When the (001) surface of BeTlBr3 (space group C2/m) (21.7 Å film) is calculated with HSE06, the electron affinity is 2.63 eV.
When the (11-20) surface of hexagonal Na2TaVSe4 (sodium tantalum vanadium selenide) (space group P-6m2) (6.9 Å film) is calculated with r²SCAN, the surface energy is 0.78 J/m².
We ran HSE06 on the point defect P_{Sb} (next to 3 Ni, 1 Rh and 6 Ti) in rhombohedral Ti2RhNiSb2 (titanium rhodium nickel antimonide) (space group R3m) (1 in 8) and found that its spin polarisation near the Fermi level is 3.73 %, its net spin moment of the cell is 2.091 μB and its largest spin moment on one atom is 1.293 μB.
When SrCa2Zn8Ga (space group R-3m) is calculated with HSE06, the energy of formation is -0.26 eV per atom.
We ran r²SCAN on the (001) surface of Cd3O2Cl2 (space group P21/c) (14.9 Å film) and found that its calculated band gap is 2.01 eV.
When the point defect As_{P} in tetragonal LiZnPO4 (lithium zinc phosphate) (space group I-4) (1 in 5) is calculated with PBEsol, the calculated widest gap near the Fermi level is 3.785 eV and the calculated gap between filled and empty levels is 3.785 eV.
We ran N12 on Te substituting for Sb (site 4 of 4) in Ga5Al2Sb7 (space group I-4m2) (1 in 14) and found that its calculated gap between filled and empty levels is 0.000 eV.
We ran r²SCAN on hexagonal FrMnBr3 (francium manganese bromide) (space group P6_3/mmc) (remark: not the ground state) and found that its net moment is 1.00 μB per atom.
We ran LDA on the point defect Co_{Cr} (4-fold site) in tetragonal CuCr5Se8 (copper chromium selenide) (space group I-4m2) (1 in 10) and found that its density of states within about 0.4 eV of the Fermi level is 0.485 states/eV per atom, its spin polarisation near the Fermi level is 31.45 %, its net spin moment of the cell is 26.18 μB and its largest spin moment on one atom is 3.699 μB.
We ran HISS on orthorhombic Pt-Zn-Ag compound PtZn7Ag (space group Fmm2) and found that its calculated band gap is 0.00 eV.
We ran r²SCAN on tetragonal Ag-In-Sn compound AgIn2Sn2 (space group I4mm) and found that its volume is 24.6 Å³ per atom.
When Cu4ZnGe (space group P-1) is calculated with r²SCAN, the density of states within about 0.4 eV of the Fermi level is 0.256 states/eV per atom.
When the neutral point defect Ni_{Cr} in cubic CrNi3Te4 (chromium nickel telluride) (space group P-43m) (32-atom cell) is calculated with PBEsol, the density of states within about 0.4 eV of the Fermi level is 0.808 states/eV per atom, the net spin moment of the cell is 0.000 μB and the largest spin moment on one atom is 0.000 μB.
We ran HSE06 on trigonal MgBe2P2 (magnesium beryllium phosphide) (space group P-3m1) and found that its calculated band gap is 1.29 eV.
When a free-standing 2D crystal of dehydroxylated pyrophyllite (Al2Si4O11) (2 layers) is calculated with MACE-MPA-0+D3(BJ) (machine-learned potential), the cleavage energy is 0.23 J/m².
When the point defect Mo_{Ti} in C49 titanium disilicide (25% Mo) is calculated with HSE06, the density of states within about 0.4 eV of the Fermi level is 0.305 states/eV per atom.
We ran r²SCAN on the point defect Al_{Co} in C15 YbCo2 (1 in 16) (remark: doubtful: it includes the strain energy of another functional's geometry) and found that its substitution energy is -0.42 eV.
When a neutral Co vacancy (6-fold site) in Zr4Co7Ge6 (space group Im-3m) (34-atom cell) is calculated with LDA, the density of states within about 0.4 eV of the Fermi level is 0.554 states/eV per atom.
We ran HSE06 on CsKZn2As2 (space group P-3m1) and found that its energy of formation is -0.53 eV per atom.
We ran HSEsol on CaZr3N4 (space group P63/mmc) and found that its density of states within about 0.4 eV of the Fermi level is 0.218 states/eV per atom.
We ran HSE06 on orthorhombic ZnGeO3 (zinc metagermanate) (space group Pnma) and found that its calculated band gap is 3.86 eV.
When 1T-vanadium disulfide (space group P-3m1) is calculated with r2SCAN+D3(BJ), the density of states within about 0.4 eV of the Fermi level is 0.540 states/eV per atom, the spin polarisation near the Fermi level is 69.51 % and the largest spin moment on one atom is 1.097 μB.
When the point defect Ga_{Si} (next to 6 Co, 1 Mo and 6 Si) in rhombohedral MoCo3Si4 (molybdenum cobalt silicide) (space group R3) (1 in 16) is calculated with HSE06, the density of states within about 0.4 eV of the Fermi level is 0.374 states/eV per atom.
We ran LDA on the neutral point defect V_{Sc} (6-fold site) in monoclinic CsSc3Cu2Te6 (cesium scandium copper telluride) (space group C2/m) (36-atom cell, from the pure elements) (remark: doubtful: it includes the strain energy of another functional's geometry) and found that its defect formation energy is 4.73 eV.
When the (100) surface of Cs2Te3 (space group Immm) (8.8 Å film) is calculated with HSE06, the calculated band gap is 1.28 eV.
When rhombohedral Mg-Sc-Pd-Sn compound MgScPd4Sn2 (space group R-3m) is calculated with r²SCAN, the density of states within about 0.4 eV of the Fermi level is 0.403 states/eV per atom.
We ran r²SCAN on the point defect N_{C} (site 3 of 3) in rhombohedral Ti5RuAlC3 (titanium ruthenium aluminum carbide) (space group R3m) (1 in 12) and found that its lattice constant a is 3.034 Å, its lattice constant c is 47.25 Å, its mean distance from the doped site to its 6 nearest neighbours is 2.102 Å and its change in volume per atom is -0.490 %.
When orthorhombic Ru-Ta-Mo-Ni compound Ru6TaMo5Ni4 (space group Fmm2) is calculated with PBEsol, the energy of formation is 0.03 eV per atom.
When the neutral point defect V_{Se} (site 2 of 5) in triclinic Sb2SnSe5 (space group P1) (32-atom cell, from the pure elements) is calculated with r2SCAN+D3(BJ), the defect formation energy is 1.04 eV.
When the (010) surface of monoclinic HfNb2MoC4 (hafnium niobium molybdenum carbide) (space group C2/m) (4.7 Å film) is calculated with optB88-vdW, the density of states within about 0.2 eV of the Fermi level is 0.615 states/eV per atom.
When the (11-20) surface of hexagonal Ca-La-Rh-In compound CaLaRh4In2 (space group P-6m2) (6.8 Å film) is calculated with optB88-vdW, the density of states within about 0.2 eV of the Fermi level is 0.963 states/eV per atom.
When a (001) film of Rh (about 9 Å thick, with Ru for the outermost Rh) is calculated with LDA, the work function is 5.45 eV.